MACE-MPA-0+D3(BJ) (machine-learned potential) predicts that Se5S4 [P1] (remark: doubtful: it relaxed to a cell whose proportions differ from the given one's by over 8%) has a bulk modulus B of 18 GPa. GFN1-xTB (tight binding) gives SnSi3Ge4 [P-43m] a bulk modulus B of 75 GPa.